| crystal | functional | result |
|---|---|---|
| Fm-3m Pt(100) on Fm-3m Ac(100) | r2SCAN+rVV10 | ideal work of separation 4.48 J/m²; minimum distance across the interface d_min 2.97 angstrom; contact potential difference 3.12 eV |
| Pm-3m BaZrO3(110) on F-43m InP(110) | r2SCAN+rVV10 | ideal work of separation 1.24 J/m²; minimum distance across the interface d_min 2.19 angstrom; interfacial dipole shift -1.11 eV |